DFT results

r2SCAN+D3(BJ) gives tetragonal BPO$_{4}$ (boron phosphate) (#82) (at 15 GPa) (remark: doubtful: it includes the strain energy of another functional's geometry) an enthalpy relative to the P3121 structure of 30.99 meV/atom.

PBEsol predicts that trigonal SiO$_{2}$ (silica) (#154) (at 9 GPa) has an enthalpy relative to the P3121 structure of 0.000 meV/atom.